First-principles data

methylated amorphous SiO2 with 2.8 × 10¹⁴ Si-CH3/cm² and 1.4 × 10¹⁴ OH/cm² (SiOCH model), trimethylaluminium adsorbed, in-plane cell area 1.45 nm²
functional: ωB97M-V//r²SCAN+rVV10
remark: not checked against measurements; one patch of a glass that a learned potential made; the slab may have a lower form
adsorption energy for molecular (undissociated) adsorption, negative if favorable: -1.01 eV